Computed values

Calculations on acetylacetone (enol) adsorbed on amorphous SiO2 with 4.1 Si-CH3 per nm² (non-dissociative adsorption, θ = 0.69 nm⁻²) with r2SCAN+rVV10 (remark: not checked against measurements; one small patch, and a learned potential made the glass; at best metastable, as a reacted form is lower in r2SCAN+rVV10) yield an E_ads (negative for stable adsorption) of -0.69 eV. With r2SCAN+rVV10, we obtain for SiCl4 adsorbed at the bare (001) face of monoclinic WO3 (non-dissociative adsorption, θ = 0.92 nm⁻²) (remark: not checked against measurements) an E_ads (negative for stable adsorption) of -0.55 eV. Calculations on SiCl4 adsorbed at the bare (001) face of monoclinic ZrO2 (non-dissociative adsorption, θ = 0.93 nm⁻²) with HSE06-D3//r2SCAN+rVV10 (remark: not checked against measurements; the surface is metastable, as it has a lower form; at best metastable, as a reacted form is lower in r2SCAN+rVV10) yield an E_ads (negative for stable adsorption) of -2.05 eV. With r2SCAN+rVV10//rev-vdW-DF2, we obtain for Al(CH3)3 on Al/Sc-terminated Al3Sc(111) (remark: the same calculation in rev-vdW-DF2 missed its lab check) an adsorption energy (negative values indicate binding) of -1.15 eV and an E_form (ref. Al(s), CH4(g), H2(g)) of 1.02 eV. Calculations on SiH2(NMe2)2 adsorbed on Ru(0001), with a quarter layer of O in hcp hollows (2×2) (non-dissociative adsorption, θ = 0.99 nm⁻²) with vdW-DF2 (remark: not checked against measurements; at best metastable, as a reacted form is lower in r2SCAN+rVV10; a bond of the surface opens) yield an E_ads (negative for stable adsorption) of -1.22 eV. With r2SCAN+rVV10//rev-vdW-DF2, we obtain for cyclo[C(CH2CH3)(SiH3)CHCHCHCH] adsorbed on Ni/Si-terminated NiSi(010) (axes b < a < c) (remark: the same calculation in rev-vdW-DF2 missed its lab check) an adsorption energy (negative values indicate binding) of -3.23 eV and a reaction energy to form it from the gases CH4, SiH4 and H2 of 4.94 eV. Calculations on GaMe3 adsorbed on bare β-Ga2O3(010) (coverage 0.73 per nm², intact) with HSE06-D3//r2SCAN+rVV10 (remark: not checked against measurements; the surface is metastable, as it has a lower form; at best metastable, as a reacted form is lower in r2SCAN+rVV10) yield an E_ads (negative for stable adsorption) of -1.46 eV. With optB88-vdW//rev-vdW-DF2, we obtain for the cyclo-CH2CH2CH2CHCH adsorption structure on Ti5Si3(0001) with Si/Ti surface termination (remark: the same calculation in rev-vdW-DF2 missed its lab check; the program warned about an electronic state) an adsorption energy (negative values indicate binding) of -1.94 eV and an E_form using CH4 gas and H2 gas as references of 2.87 eV. Calculations on WCl5 adsorption on fluorinated monoclinic HfO2(001), bridging F coverage 7.6 nm⁻² (non-dissociative adsorption, θ = 0.95 nm⁻²) with ωB97M-V//r2SCAN+rVV10 (remark: not checked against measurements; one of several forms of this termination; the surface is metastable, as it has a lower form) yield an E_ads (negative for stable adsorption) of -2.06 eV. With HSE06-D3//r2SCAN+rVV10, we obtain for SiH3(NMe2) adsorbed on bare In0.5Ga0.5As(110) (non-dissociative adsorption, θ = 0.69 nm⁻²) (remark: the same calculation in r2SCAN+rVV10 missed its lab check; the alloy is an ordered stand-in) an E_ads (negative for stable adsorption) of -1.13 eV. With RPBE-D3//r2SCAN+rVV10, we obtain for MoO2Cl2 at the mono-Cl-terminated Si(111) surface, one Cl per topmost Si (non-dissociative adsorption, θ = 0.87 nm⁻²) (remark: not checked against measurements) an E_ads (negative for stable adsorption) of -0.31 eV. Calculations on HF adsorbed on hydroxylated anatase TiO2(001), with 4.7 terminal OH per nm² (coverage 0.78 per nm², intact) with r2SCAN+rVV10 (remark: not checked against measurements; the real surface's reconstruction is left out; at best metastable, as a reacted form is lower in r2SCAN+rVV10) yield an E_ads (negative for stable adsorption) of -0.69 eV. With r2SCAN+rVV10, we obtain for O adatom on clean InP(110) (coverage of 0.68 nm⁻²) (remark: this method missed its lab check) an E_ads (negative for stable adsorption) of -4.54 eV and an adsorption energy using one-half the total energy of free O2 as the zero of -1.71 eV. Calculations on surface-bound SiBr2Cl2 on silicon-terminated C54-TiSi2(111) with rev-vdW-DF2 (remark: this method missed its lab check) yield an adsorption energy (negative values indicate binding) of -0.44 eV and a reaction energy of formation from gaseous HCl, SiH4, HBr and H2 of -3.51 eV. Calculations on NMe3 adsorbed on diamond(100)-(2×1), with one H on each dimer atom (non-dissociative adsorption, θ = 0.99 nm⁻²) with r2SCAN+rVV10 (remark: not checked against measurements) yield an E_ads (negative for stable adsorption) of -0.37 eV. Calculations on HfCl4 adsorbed on GaAs(110) with one OH on each top Ga and one H on each top As (non-dissociative adsorption, θ = 0.74 nm⁻²) with rev-vdW-DF2//r2SCAN+rVV10 (remark: not checked against measurements; the surface is metastable, as it has a lower form; at best metastable, as a reacted form is lower in r2SCAN+rVV10) yield an E_ads (negative for stable adsorption) of -1.47 eV.